Computed values

compound	symmetry	system	method	result
ZnMoO4	P2/c	Ti substituting for Zn, 1 in 4	DFT (PBEsol)	total spin magnetic moment of the cell 2 μ_B; highest spin magnetic moment among all atomic sites 0.313 μ_B
MgCdSSe	P3m1	-	r2SCAN meta-GGA	mean atomic volume 26 Å³ per atom
Al6 Nb3 Pt6 Ti1	Pmm2	-	DFT (PBEsol)	electronic density of states near the Fermi level (within about 0.4 eV) 0.654 states/eV per atom; VRH shear modulus G 81.71 GPa; Hill Young's modulus EH 213.4 GPa; highest zone-center phonon frequency of the computed cell 339.4 cm-1; Nb2Al3Pt3–Ti2Al3Pt3 mixing energy (Pmmn endmembers as reference) -8.214 meV/atom; Poisson's ratio (Voigt–Reuss–Hill average) 0.306
Pt4 S1 Se4 Te3	Pm	-	r2SCAN+rVV10	electronic density of states near the Fermi level (within about 0.4 eV) 0.284 states/eV per atom